r2SCAN run on tetragonal Hf1 In1 Ir2 (space group No. 139) finished: shear modulus = 106 GPa, Young's modulus = 273 GPa